According to r2SCAN+rVV10//rev-vdW-DF2, the MoSi₂(110) surface step CH₃CH₂CH₂CH₃(a) → CH₃CH₂CH₂CH₂(a) + H(a) (tetragonal phase, Mo/Si-terminated) (remark: not checked against measurements) has an energy change of the surface reaction, each species adsorbed on its own of 0.38 eV. At the ωB97X-D3(BJ) level, gaseous SbHCl⁺ (singlet, cation of: chlorohydridoantimony) shows a harmonic frequency ω_1 (of 3 modes, lowest first) of 462 cm-1, a harmonic frequency ω_2 (of 3 modes, lowest first) of 696 cm-1 and a harmonic frequency ω_3 (of 3 modes, lowest first) of 2041 cm-1. At the ωB97X-D3(BJ) level, gaseous Se(NMe2)2 (name: bis(dimethylamido)selenium) shows a zero-point energy of 4.513 eV. At the r2SCAN + Landauer transport level, Mo impurity at the hcp Ru (112̄2)[11̄00] symmetric tilt GB (dopant on Ru site, 1.06 dopant atoms/nm²) (remark: this method missed its lab check on pure metals' clean boundaries; may not be converged) shows a change in specific resistance relative to the clean grain boundary of 0.032 fΩ m², an areal resistance of 0.424 fΩ m², a mean electron reflection probability of 41.6 % and a Landauer conductance per unit area of 0.9814 ×10¹⁵ S/m².